Q: What does GGA-PBEsol give for AlTiAu$_{2}$ [Fm$\bar{3}$m]?
A: The PBEsol (∂P/∂T)_V at 300 K is 6.60 MPa/K.